HfSTe [P3m1] was studied in rev-vdW-DF2, where its atomic volume equals 26.0 Å³/atom.
Within AM05, CsCd$_{4}$Bi$_{3}$ [P4/mmm] is found to have a near-Fermi-level density of states (DOS, window half-width ≈ 0.2 eV) of 0.173 states/eV per atom.